Calculated properties

| crystal | case | theory | remark | r(Cl-S) [Å] | height h above the top non-H atom of the adsorbate-free slab [Å] |
|---|---|---|---|---|---|
| Ru(0001), with a quarter layer of O in hcp hollows (2×2) | Cl atom (bonded to S; one of 2 alike) of intact adsorbed SOCl2, coverage 0.99 per nm² | r2SCAN+rVV10 | at best metastable, as a reacted form is lower | 2.10 | 3.2 |